Simulation summary

## amorphous HfF4, reaction Hf* + 4 F* + C2H6(g) → Hf vacancy + HfF3(C2H5)(g) + HF(g) at a top Hf atom (originally bonded to 6 F), 1.39 nm² cell
RPBE//r2SCAN+rVV10 results
remark: r2SCAN+rVV10 missed its lab check on which materials etch; one site of one small amorphous model
overall reaction energy per atom removed: 3.02 eV

## amorphous AlF3, reaction Al* + 3 F* + H(Me2amd)(g) → Al vacancy + AlF2(Me2amd)(g) + HF(g) (Me2amd = N,N'-dimethylacetamidinate) at a top Al atom (originally bonded to 5 F), 1.39 nm² cell
RPBE//r2SCAN+rVV10 results
remark: r2SCAN+rVV10 missed its lab check on which materials etch; one site of one small amorphous model
overall reaction energy per atom removed: 2.18 eV

## (-111) surface of β-ZrF4, reaction Zr* + 4 F* + CH4(g) → Zr vacancy + ZrF3(CH3)(g) + HF(g) at a top Zr atom (originally bonded to 6 F), lateral cell area of 1.80 nm²
HSE06-D3(BJ)//r2SCAN+rVV10 results
remark: r2SCAN+rVV10 missed its lab check on which materials etch
overall reaction energy per atom removed: 4.68 eV

## ZrF4 (bulk) (C2/c), etch reaction ZrF4(s) + 2 C2H6(g) → ZrF2(C2H5)2(g) + 2 HF(g)
HSE06-D3(BJ)//r2SCAN+rVV10 results
remark: only r2SCAN+rVV10 has a lab check's verdict
overall reaction energy per atom removed: 7.08 eV

## adsorbate-free amorphous HfO2, reaction Hf* + 4 CF3COOH(g) → Hf vacancy holding 4 H + Hf(CF3COO)4(g) at a top Hf atom (originally bonded to 5 O), lateral cell area of 1.19 nm²
HSE06-D3(BJ)//r2SCAN+rVV10 results
remark: r2SCAN+rVV10 missed its lab check on which materials etch; one patch of a glass that a learned potential made
overall reaction energy per atom removed: -2.85 eV

## fluorinated (0001)-oriented alpha-phase Al2O3, fluorine areal density 10.2×10¹⁴ cm⁻², reaction Al* + 3 F* + Ga(NMe2)3(g) → Al vacancy + AlF2(NMe2)(g) + GaF(NMe2)2(g) at a top Al atom (originally bonded to 3 F and 3 O), 1.37 nm² cell of a rebuilt version of the surface
rev-vdW-DF2//r2SCAN+rVV10 results
remark: r2SCAN+rVV10 missed its lab check on which materials etch; the starting site has a lower form; the surface has many rebuilt forms, and lower ones may exist
overall reaction energy per atom removed: 4.18 eV

## fluorinated (-111) facet of m-HfO2 carrying 18.3 F per square nanometre, reaction Hf* + 4 F* + 4 HCl(g) → Hf vacancy + HfCl4(g) + 4 HF(g) at a top Hf atom (originally bonded to already come out onto the surface, 6.3 Å from its site, and has 6 F), 1.31 nm² cell of a rebuilt version of the surface
RPBE//r2SCAN+rVV10 results
remark: r2SCAN+rVV10 missed its lab check on which materials etch; the surface has many rebuilt forms, and lower ones may exist; the surface is metastable, as it has a lower form
overall reaction energy per atom removed: 1.94 eV